Calculated properties

[transition-state theory on HSE06-D3(BJ)//r²SCAN+rVV10] a-InGaZnO4 slab with a surface OH concentration of 6.9 per nm², reaction OH* + aniline → NHPh* + H2O (surface group's replacement), 1.16 nm² cell (remark: not checked against measurements; a higher saddle may lie on the way; one patch of a glass that a learned potential made; the barrier may be largely the molecule's release from another site; the products lie above the transition state): lg(r/s⁻¹) per vacant site for reaction from the gas phase at 300 °C and 1 Torr = 4.0, lg(r/s⁻¹) per vacant site for reaction from the gas phase at 400 °C and 1 Torr = 3.5, log10 of the first-order rate constant in s⁻¹ for barrier crossing from the adsorbed state at 100 °C = 4.1, log10 of the first-order rate constant in s⁻¹ for barrier crossing from the adsorbed state at 200 °C = 6.0, log10 of the first-order rate constant in s⁻¹ for barrier crossing from the adsorbed state at 300 °C = 7.3, log10 of the first-order rate constant in s⁻¹ for barrier crossing from the adsorbed state at 400 °C = 8.1
[transition-state theory on RPBE//r²SCAN+rVV10] GaN(000-1) surface with hydrogen adatoms, reaction AlCH3(g) + H* → AlH(CH3)* (insertion in a surface bond) at a surface N atom, H on three top atoms in four, 1.05 nm² cell (remark: not checked against measurements): log rate (base 10, s⁻¹ per free site) with the gas at 1 Torr as the initial state, at 900 °C = 3.2, log rate (base 10, s⁻¹ per free site) with the gas at 1 Torr as the initial state, at 1100 °C = 3.2, log₁₀ of the first-order rate constant for reaction from the adsorbed state, in s⁻¹, at 700 °C = 10.0, log₁₀ of the first-order rate constant for reaction from the adsorbed state, in s⁻¹, at 900 °C = 10.6, log₁₀ of the first-order rate constant for reaction from the adsorbed state, in s⁻¹, at 1100 °C = 11.1